Calculated properties

Task: estimate the HSE06-D3(BJ)//r²SCAN+rVV10 with a CCSD(T) cluster correction result for the etch step (*O)SiCl3 + Cl2(g) → *OCl + SiCl4(g) (Cl2 breaking the last Si-O back bond; once the site has reacted with 2 HCl) on α-cristobalite SiO2(101) with a surface chlorine density of 4.9 nm⁻² (in-plane cell area of 1.63 nm²) (remark: r2SCAN+rVV10 missed its lab check on barriers; a lower path may exist).
Answer: activation barrier relative to the adsorbed reactants 3.35 eV, energy of the transition state with respect to the infinitely separated reactants 3.08 eV, backward barrier from the surface-bound products 1.87 eV and overall barrier height (greatest energy of any state above any preceding one, desorption steps included) 3.35 eV